Calculated properties

thermal ALD of Pt on Pt(111) from Pt(MeCp)(CH3)3, then O2, then H2 (doses: 10 Pa for 2 s then 100 Pa for 10 s then 100 Pa for 10 s, with 5 s purges) was studied in a mean-field microkinetic model on r²SCAN+rVV10//rev-vdW-DF2 (worse than guessing on published processes) (remark: this model missed its lab check; the model has no sink for the precursor's carbon, so any that stays limits growth; self-limited growth), where its net growth per cycle of platinum at a deposition temperature of 300 °C equals 1.2 atoms/nm² and its net growth per cycle of platinum at a deposition temperature of 400 °C equals 2.3 atoms/nm².